{"compound": "AgCd2GaSe4", "space_group": "I-4, no. 82", "method": "PET-OMat-S (machine-learned potential)", "energy of formation [eV/atom]": -0.5}
{"compound": "GaAlNP", "space_group": "P-4m2", "method": "HSE", "remark": "doubtful", "calculated band gap [eV]": 0.3}
{"compound": "BaMgAgGe2", "space_group": "I-4m2, no. 119", "method": "GGA-PBEsol", "bulk modulus [GPa]": 57}
{"compound": "ZrV4W", "space_group": "F-43m, no. 216", "method": "GGA-PBEsol", "bulk modulus [GPa]": 198}
{"compound": "Ti2Sn2TeS3Se4", "space_group": "P1, no. 1", "method": "optB86b-vdW", "remark": "doubtful: it includes the strain energy of another functional's geometry", "energy of mixing from TiSnS2Se2 and TiSnTe2Se2 in the C2 structure [meV/atom]": 3.206}
{"compound": "In3SbTe2", "space_group": "Immm, no. 71", "method": "PET-OMat-S (machine-learned potential)", "lowest optical phonon at the zone centre (negative if imaginary) [cm⁻¹]": 32.76}
{"compound": "BePbSn2Te4", "space_group": "P2/m", "method": "GGA-PBEsol", "bulk modulus [GPa]": 48}
{"compound": "NiWF6", "space_group": "R-3, no. 148", "method": "r²SCAN", "lowest optical phonon at the zone centre (negative if imaginary) [cm⁻¹]": 125.7}
{"compound": "Cu3AgCl4", "space_group": "I-42m, no. 121", "system": "-0.8% biaxial strain parallel to (001)", "method": "r²SCAN", "lowest optical phonon at the zone centre (negative if imaginary) [cm⁻¹]": 12.90}
{"compound": "Ge7Sb", "space_group": "R3m, no. 160", "method": "r²SCAN", "calculated band gap [eV]": 0.0}
{"compound": "Mg2SiO4", "space_group": "Fd-3m, no. 227", "system": "+2% biaxial strain parallel to (110)", "method": "r2SCAN+D4", "energy relative to the unstrained cell [meV/atom]": 9.421, "mean in-plane stress, positive in tension [GPa]": 7.901}
{"compound": "GaSb2O4Br", "space_group": "P4/mmm, no. 123", "method": "r²SCAN", "energy of formation [eV/atom]": -1.4}
{"compound": "LaAgIn3", "space_group": "I4mm, no. 107", "method": "BEEF-vdW", "energy of formation [eV/atom]": -0.3}
{"compound": "orthorhombic LaYO3", "space_group": "Pnma", "system": "+2.4% biaxial strain in the (001) plane, other dimensions held", "method": "GW (G0W0 from PBEsol)", "calculated band gap [eV]": 7.0}
{"compound": "InSbS3", "space_group": "Cmc2_1, no. 36", "method": "HSE06+D3(BJ)", "lowest optical phonon at the zone centre (negative if imaginary) [cm⁻¹]": 34.62}
{"compound": "TiAsH", "space_group": "F-43m", "method": "HSE12", "volume [Å³/atom]": 16}
{"compound": "Zr3SSeTe4", "space_group": "P3m1, no. 156", "system": "-1% biaxial strain parallel to (0001)", "method": "rVV10", "remark": "without LO-TO splitting", "top optical phonon [cm-1]": 272}
{"compound": "TaRuCu", "space_group": "I4mm, no. 107", "method": "HSE", "density of states within about 0.2 eV of the Fermi level [states/eV per atom]": 0.340, "mean Fermi velocity [10⁵ m/s]": 1.752}
{"compound": "M-type LuTaO4", "space_group": "C2/c", "method": "HSE", "highest zone-centre vibration of the computed cell [cm⁻¹]": 834.1}
{"compound": "V3CN2", "space_group": "Immm, no. 71", "method": "r²SCAN", "density of states within about 0.2 eV of the Fermi level [states/eV per atom]": 0.706}
{"compound": "Zr2VWCo2Si4", "space_group": "C222", "method": "HSE", "density of states within about 0.4 eV of the Fermi level [states/eV per atom]": 0.306, "spin polarisation near the Fermi level [%]": 11.63, "largest spin moment on one atom [μB]": 2.011}
{"compound": "CsZnAs", "space_group": "C2/m", "method": "GGA-PBEsol", "calculated smallest direct gap [eV]": 1.012}
{"compound": "HfZrGe2", "space_group": "R-3m", "system": "on the lattice of HfTiGe2", "method": "r²SCAN", "phonon-limited resistivity at 300 K [μΩ cm]": 25}
{"compound": "half-Heusler ZrRuSb", "method": "r2SCAN+SOC", "density of states within about 0.4 eV of the Fermi level [states/eV per atom]": 1.067}
{"compound": "TaCdAg", "space_group": "P4/nmm, no. 129", "method": "PET-OMat-S (machine-learned potential)", "lowest optical phonon at the zone centre (negative if imaginary) [cm⁻¹]": 22.37}
{"compound": "AgTaCl6", "space_group": "R-3, no. 148", "system": "+1.5% biaxial (0001) strain at constant perpendicular cell length", "method": "HSE06+BSE", "binding energy of the lowest direct exciton [eV]": 0.932, "energy of the lowest bright exciton [eV]": 2.719}
{"compound": "Rb2TeBr3Cl3", "space_group": "Cm, no. 8", "method": "r²SCAN", "hole mass (harmonic mean over directions) [m_e]": 1.503, "highest zone-centre vibration of the computed cell [cm⁻¹]": 260.5, "energy of mixing from Rb2TeBr6 and Rb2TeCl6 in the I4/m structure [meV/atom]": 4.897}
{"compound": "Mg2CdZnO4", "space_group": "Cm", "system": "-0.5% biaxial strain in the (001) plane", "method": "PBEsol+U", "calculated smallest direct gap [eV]": 1.520}
{"compound": "Sr3AsBr3", "space_group": "Pm-3m, no. 221", "method": "HSE", "remark": "doubtful: it includes the strain energy of another functional's geometry", "energy of formation [eV/atom]": -2.0}
{"compound": "Zn3HgS2Se2", "space_group": "R3m, no. 160", "method": "r²SCAN", "calculated band gap [eV]": 1.1}
{"compound": "Mo2ReS5Te", "space_group": "Cm, no. 8", "method": "r2SCAN+D3(BJ)", "density of states within about 0.4 eV of the Fermi level [states/eV per atom]": 0.314}
{"compound": "BaAu2BP", "space_group": "I4mm", "method": "HSE", "volume [Å³/atom]": 23}